DFT results

a-SiC:H with 42 at.% H (modeled as Si$_{40}$C$_{44}$H$_{60}$), reaction Si-CH3 + CH3OH → Si-OCH3 + CH4 of one molecule with one Si-CH3 bond, reacting bond Si–C, d = 1.87 Å, one site picked for a low TS, attacked Si: 1 H, 3 C neighbours, leaving C: 3 H, 1 Si neighbours at 107°, 112°, 114° to the bond by r2SCAN+rVV10 (remark: this method missed its lab check on reaction energies; the glass is a bond-switching model) -> E(reacted glass) + E(gas-phase by-product) − E(pristine glass) − E(gas-phase reactant) -1.21 eV
gaseous InC8H22N3, the monomer of In2(NHtBu)2(NMe2)4, corresponding to a hypothetical crystal of space group P21/c with a primitive cell of 2 formula units, packed as in the Al analogue by rev-vdW-DF2 -> μ 1.38 D
gaseous OsO3(OH)Br by ωB97X-D3(BJ) -> μ 0.50 D
ordered Hf$_{0.5}$Zr$_{0.5}$O$_2$ (Pc), oxygen-site nitrogen, at an O site coordinated by 2 Hf and 1 Zr (mean distance 2.11 Å), magnetic moment 1 μB in charge state +2 and 0 μB in charge state +1, metastable configuration in charge state +2 by DD-r2SCAN (remark: such values missed their lab check) -> vertical emission energy for radiative electron capture at charge state +2 2.89 eV, optical ionization energy (vertical) for electron detrapping from charge +1 5.73 eV
bilayer of H-MoSTe (S-Mo-Te from the bottom) sliding from AbA BaB to AbA CbC stacking, site letters run upward through the stack, cations lowercase and anions uppercase by LDA (remark: not checked against measurements; rough, as the gap is nearly or fully closed) -> change in the electrostatic potential offset (upper vacuum plateau minus lower) -90.3 mV, 2D switchable OOP polarization (half the absolute change in dipole moment per area) 0.400 pC/m, E$_{barrier}$ for sliding from AbA BaB 41.02 meV per unit cell, sliding barrier per unit area E$_b$/A from AbA BaB stacking 4.371 meV/Å^2, barrier to interlayer slip out of AbA CbC stacking 3.35 meV per unit cell, maximum interlayer shear traction on sliding away from AbA BaB stacking 864 MPa
clean AlN(10$\bar{1}$0), C atom (in C4F3; bonded to F and C, and to N of the surface) of reacted hexafluorobutadiene (split into 3 × F (on Al) and C4F3 (on Al and N)), coverage = 1.08/nm2 by r2SCAN ΔSCF on r2SCAN+rVV10 geometries (remark: not checked against measurements; other products may be lower) -> initial-state C 1s binding energy shift with respect to C bound to 2 F and another C in gaseous C$_4$F$_6$ -1.03 eV
anatase TiO2 (I41/amd) with Sb on 1.56% of the Ti sites (4.6×10²⁰ cm⁻³), periodic array of neutral dopants, at the undoped r2SCAN lattice, no spin-orbit coupling by LAK on r2SCAN geometries (remark: the same calculation in HSE06 missed its lab check) -> theoretical doping-induced band gap change between the host-like band edges 0.055 eV
hafnium dioxide (Pca2$_1$), carbon–nitrogen complex (C$_\text{O}$–N$_\text{O}$), charge 0, spin 1/2, on the O site with 4 Hf at a mean 2.18 Å and the O site with 4 Hf at a mean 2.18 Å, about C1 symmetry, nucleus: O with 3 Hf at 2.01 to 2.26 Å, 2.59 Å from the atom with the most spin by HSE06 (remark: the electron may be partly the host's own) -> atomic p spin population ρ$_p$ (PAW sphere) 0.018 electrons
Ni$_2$Al$_3$ (P$\bar{3}$m1), F at a vacancy of Ni near Ni on Al's site, replacing one 1a Al atom by r²SCAN (remark: not checked against measurements) -> formation energy relative to that of off-center F on Al's site, at the 1a Al site -0.81 eV
a Si vacancy near the interface of SiO2 on Si0.75Ge0.25(110) strained to Si, 6.5 Å into the Si0.75Ge0.25 from interface 2, at a site bonded to 2 Ge + 2 Si by HSE06 (remark: one site in one model; shallow levels aren't counted) -> stable charge state at the VBM of Si$_{0.75}$Ge$_{0.25}$ 0.00 e, stable charge state at the CBM of Si$_{0.75}$Ge$_{0.25}$ -1 e
polar Pca2₁ phase of ZrO$_2$ with 6.25 cat.% La and compensating vacancies on 1.56% of O sites, (001)-oriented film at +1% biaxial strain, single Zr$_{30}$La$_2$O$_{63}$ special quasirandom structure, lowest unconstrained polarization-switching path found for 32 formula units by HSE06 on r2SCAN+rVV10 geometries -> theoretical bandgap energy (at the transition state) 4.99 eV
the reaction Ir(MeCp)(cod)* + O* → Ir(cyclo[CCH2CH2CHCHCH2CH2CH])(MeCp)* + OH* on Ir(211) precovered with 7.7 O per nm², 1.82 nm² cell, cod: 1,5-cyclooctadiene by rev-vdW-DF2 (remark: this method missed its lab check on clean surfaces' barriers; an adsorbed state may be short-lived) -> E$_a$ relative to separately adsorbed reactants 1.43 eV
cubic cadmium(II) telluride, cadmium-site tungsten, minimum-energy configuration at every charge state by HSE06 (remark: not checked against measurements) -> ΔE$_{form}$ at ε$_{vol}$ = -1.5% (hydrostatic), q = +2, E$_F$ at VBM 28 meV, ΔE$_{form}$ at ε$_{vol}$ = +1.5% (hydrostatic), q = +2, E$_F$ at VBM -29 meV, strain-induced change in formation energy of the defect in charge state +2 with the Fermi level at the valence band maximum, most favourable orientation, (001) biaxial strain of -2% 131 meV, strain-induced change in formation energy of the defect in charge state +2 with the Fermi level at the valence band maximum, most favourable orientation, (001) biaxial strain of +2% 151 meV, strain-induced shift in formation energy for the lowest-energy defect orientation, uniaxial stress along [110], -1% strain, q = +2, E$_F$ = E$_{VBM}$ 85 meV, strain-induced shift in formation energy for the lowest-energy defect orientation, uniaxial stress along [110], +1% strain, q = +2, E$_F$ = E$_{VBM}$ 40 meV
amorphous multicomponent oxide with In, Ga and Zn cations in a mole ratio of 2:3:1, O atom (bonded to 1 In and 2 Ga at 1.81 to 2.20 Å), quenched, defect-free, sample ID 6 by LAK on r2SCAN geometries (remark: such values missed their lab check; a learned potential made the glass) -> ¹⁷O QCC (C_Q) -3.46 MHz
V_O with added N near the a-Al$_2$O$_3$/a-InGa$_3$Zn$_2$O$_8$ interface, z = 0.8 Å into amorphous InGa$_3$Zn$_2$O$_8$, with z = 0 at interface 2 by r²SCAN (remark: one site in one model; a lower structure may be missing; the passivant doesn't stay bonded at the defect; includes a wider rearrangement of the stack; an unsure charge correction; not checked against measurements) -> E$_{reaction}$ (passivation, N$_2$ reservoir) at E$_F$ = E$_{midgap}$ of amorphous InGa$_3$Zn$_2$O$_8$, negative for exothermic 2.48 eV, passivation reaction energy at the midgap Fermi level of amorphous InGa$_3$Zn$_2$O$_8$, NH$_3$ consumed and 3/2 H$_2$ formed (negative if exothermic) 3.47 eV
ordered Ge$_{0.25}$Si$_{0.75}$ (P$\bar{4}$m2), germanium-site barium, ordered phase of the alloy by DD-RSH-CAM (remark: a charge may not be stable; this method missed its lab check) -> charge-state transition level (−/2−) under the CBM 0.02 eV
rearranged form of bare β-Ga2O3(010), recoil ejection of O from the surface, kick along the outward normal to the O atom, which has 3 O-Ga bonds to the surface and lies 1.53 Å below the highest atom, 1.37 nm² cell at 0 K by r2SCAN molecular dynamics (remark: not checked against measurements; it probably has to squeeze past another atom; from the kinematics of one elastic head-on hit from behind, so not a sputtering threshold) -> minimum He projectile energy E$_{min}$ for the threshold recoil 13.2 eV, minimum Ne projectile energy E$_{min}$ for the threshold recoil 8.55 eV, minimum Ar projectile energy E$_{min}$ for the threshold recoil 10.3 eV, minimum Kr projectile energy E$_{min}$ for the threshold recoil 15.7 eV, minimum Xe projectile energy E$_{min}$ for the threshold recoil 21.8 eV, min. e-beam energy for threshold recoil 58.2 keV
single adatom of Hf at a step of type A (square microfacet) on Ti(0001) by transition-state theory on RPBE with PBEsol's prefactor (remark: the same calculation in r2SCAN+rVV10 missed its lab check on barriers; the prefactor is assumed, and may be tenfold off) -> push-out rate per path for descending the step at 25 °C 5700 s⁻¹, push-out rate per path for descending the step at 100 °C 290000 s⁻¹, push-out rate per path for descending the step at 250 °C 2.6e+07 s⁻¹, push-out rate per path for descending the step at 400 °C 3.1e+08 s⁻¹
tantalum(IV) carbide (Fm$\bar{3}$m), S at a vacancy trap on the Ta sublattice, S adjacent to 5 Ta and 6 C, with off-site displacement of host C by r²SCAN -> ħω_min of the three S normal modes (frozen host) 35 meV, intermediate ħω of the three localized S modes in a rigid host lattice 52 meV, ħω_max of the three S modes (fixed host) 53 meV
ZB gallium monoarsenide, gallium-site iron, minimum-energy configuration at every charge state by DD-r2SCAN -> charge-state -1 relaxation volume, Fermi level pinned to the valence band edge 0.0 Å³, relaxation volume for q = -1, E$_F$ at the CBM -18.1 Å³, gradient of formation energy against tensile biaxial strain, (001) plane, charge -1, p-type limit (E$_F$ at VBM) 0 meV/%, formation energy change per unit tensile strain under [110] uniaxial stress, q = -1, E$_F$ at the valence band maximum 0 meV/%
Cu replacing Co at the commensurate interface of B20 CoSi(001) with O-terminated α-quartz SiO$_2$(0001), area per solute 1.54 nm², supercell with 8:7 surface cells, rotation angle 0°, in-plane strains in SiO$_2$ of 2.9% and 1.8% by RPBE (remark: not checked against measurements; an idealized interface, with no sites tried inside the SiO2; the partner has distorted; the host has moments that may be an artifact; the interface was relaxed in a higher electronic state) -> minimum segregation energy over all sites, relative to a substitutional site in bulk CoSi (negative if bound) -1.47 eV
a-InGaO (In:Ga = 1:5), Ga atom (bonded to 4 O; to 5 O without the defect; 2.44 Å from the defect) at an O vacancy (charge +2; the missing O was bonded to 1 In and 2 Ga; nearest metals Ga at 2.2 Å, Ga at 2.4 Å, Ga at 2.8 Å, Ga at 2.8 Å and In at 2.9 Å) by r²SCAN (remark: such values missed their lab check; a learned potential made the glass) -> ⁷¹Ga quadrupolar coupling constant C_Q -15.7 MHz, electric field gradient asymmetry parameter 0.72
oxidation of the Si–Ge bond in Si(GeH$_3$)$_3$-GeH$_3$ (a cluster model of SiGe) by aqueous H$_2$O$_2$ in the presence of HCl, one-step oxidation by 1 molar preassociated etchant with 3 added explicit waters by ωB97M-V/SMD//B3LYP-D4 (remark: this method missed its lab check) -> electronic energy of the entrance-channel complex relative to the separated-reactant asymptote -24.8 kJ/mol, electronic energy of the exit-channel complex relative to the separated-reactant asymptote -445.3 kJ/mol
MgO (Fm-3m), Ge on Mg's site, net spin 0 μB at charge +2 and 1 μB at charge +1 by DD-r2SCAN (remark: one charge is never the lowest (negative U)) -> charge-state transition level (2+/+) referenced to the VBM 5.87 eV, charge-state transition level (2+/+) under the CBM 2.75 eV